Computed values

Task: estimate the DFT-HSE06 result for a (11-20) film of TiV2C2 (~7 Å thick, indexed on the ordered crystal's axes, outermost Ti replaced by Mo) (remark: doubtful).
Answer: work function Φ 3.9 eV

Q: What does DFT-r2SCAN give for the (10-10) surface of Ba2Pd6GaAs (R-3m) (7.6 Å film)?
A: The work function Φ is 3.2 eV.

Q: What does WC give for a (100) film of Ti2ZnAl3 (about 8 Å thick (on the ordered crystal's own axes), with In for the outermost Al)?
A: The work function Φ is 4.1 eV.

Task: estimate the DFT-r2SCAN result for the (100) surface of Sc4SiTe3 (I4/mmm) (14.2 Å film).
Answer: work function Φ 3.4 eV

Q: What does WC give for the (10-10) Ca2LaGa6 surface (P6/mmm, no. 191) (film thickness 19.1 Å)?
A: The work function Φ is 3.8 eV.

Q: What does DFT-HSE06 give for the (110) surface of La2ScZn (P4mm) (10.0 Å film)?
A: The work function Φ is 2.9 eV.

Task: estimate the DFT-PBEsol result for the (100) InAu7Ge2 surface (I4/mmm, no. 139) (film thickness 6.5 Å) (remark: doubtful: the cell's symmetry or starting geometry may have kept it from a lower structure).
Answer: work function Φ 4.8 eV

Task: estimate the DFT-PBEsol result for a neutral selenium-site vacancy (V_Se) (site 3 of 4) in a sheet of Ta3WSe8 (36-atom supercell) (remark: doubtful: a label or description may not fit the structure that was computed).
Answer: work function Φ 5.4 eV

Q: What does vdW-DF2 give for the (110) surface of RuPtNi3Al5 (P4mm) (8.4 Å film)?
A: The work function Φ is 5.0 eV.

Q: What does rev-vdW-DF2 give for the (110) La5As4Bi surface (I4/mmm, no. 139) (film thickness 12.4 Å)?
A: The work function Φ is 3.8 eV.

Task: estimate the DFT-PBEsol result for a silicon-on-gallium substitution (Si_Ga) (next to 1 In, 1 S and 2 Se) in a sheet of InGa3Se3S (substituted fraction x = 1/12) (remark: doubtful).
Answer: work function Φ 4.0 eV

Q: What does vdW-DF2 give for the (100) MgAuZn2 surface (I4/mmm, no. 139) (film thickness 10.1 Å)?
A: The work function Φ is 3.8 eV.

Q: What does DFT-r2SCAN give for the (110) Ti3TaRu2 surface (P4/mmm, no. 123) (film thickness 6.5 Å)?
A: The work function Φ is 4.4 eV.

Q: What does v2-sregTM give for the (0001) surface of Pt3Pd (P63/mmc) (7.0 Å film)?
A: The work function Φ is 5.8 eV.

Task: estimate the rev-vdW-DF2 result for the (001) surface of Ti2TaGe6 (C222) (13.5 Å film).
Answer: work function Φ 4.1 eV

Q: What does vdW-DF-cx give for the (101) Ba5Ca surface (P4/mmm, no. 123) (film thickness 13.7 Å)?
A: The work function Φ is 0.6 eV.

Task: estimate the HSE12 result for the (001) Zr3CoGe2 surface (Pnma, no. 62) (film thickness 5.2 Å).
Answer: work function Φ 3.8 eV

Q: What does r²SCAN+rVV10 give for the (100) SrPdAuAs2 surface (P4/nmm, no. 129) (film thickness 8.9 Å)?
A: The work function Φ is 4.1 eV.

Task: estimate the DFT-r2SCAN result for a (0001) film of Ag3Ga2 (about 11 Å thick, with aluminum in place of the outermost gallium) (remark: doubtful: the cells may differ in a second way, such as a distortion that only some of them made, so their differences needn't come from the stated change).
Answer: work function Φ 4.5 eV

Q: What does DFT-PBEsol give for a (110) film of Fe2Ge (about 11 Å thick, with ruthenium in place of the outermost iron)?
A: The work function Φ is 4.5 eV.

Q: What does DFT-PBEsol give for the (11-20) BaRhPd2Ga4 surface (R-3m, no. 166) (film thickness 8.5 Å)?
A: The work function Φ is 3.9 eV.

Task: estimate the rVV10 result for a sheet of HfTaTi2Se8 (Cm) (1 layer).
Answer: work function Φ 5.2 eV

Task: estimate the DFT-PBEsol result for a (100) film of CuFeSb (about 8 Å thick, with Au for the outermost Cu).
Answer: work function Φ 4.7 eV

Task: estimate the r²SCAN+D4 result for the (100) CaAuIn surface (Pnma, no. 62) (film thickness 10.9 Å).
Answer: work function Φ 2.7 eV

Q: What does DFT-r2SCAN give for the (100) PtNi4Cu4 surface (I4/mmm, no. 139) (film thickness 7.6 Å) (remark: doubtful)?
A: The work function Φ is 4.2 eV.

Task: estimate the DFT-HSE06 result for the (110) Y3Cu2 surface (Cmmm, no. 65) (film thickness 8.5 Å).
Answer: work function Φ 3.1 eV

Task: estimate the DFT-PBEsol result for the (110) FeB-type zirconium monogermanide surface (film thickness 6.8 Å).
Answer: work function Φ 3.7 eV

Q: What does MS-PBEl give for the (100) WRhPt surface (I4mm, no. 107) (film thickness 4.1 Å)?
A: The work function Φ is 4.5 eV.

Q: What does DFT-HSE06 give for a (001) film of SrPd4Bi2 (about 11 Å thick (on the ordered crystal's own axes), with Sn for the outermost Bi)?
A: The work function Φ is 3.9 eV.

Q: What does r²SCAN+SOC give for the (001) In3Se2S2 surface (C2/m, no. 12) (film thickness 13.3 Å)?
A: The work function Φ is 4.6 eV.

Task: estimate the DFT-HSE06 result for the (10-10) TaCrN surface (P31m, no. 157) (film thickness 4.4 Å).
Answer: work function Φ 3.6 eV

Q: What does DFT-HSE06 give for N substituting for Se (site 4 of 5) in a sheet of Pt4S3Se5 (6.67% N) (remark: doubtful)?
A: The work function Φ is 5.5 eV.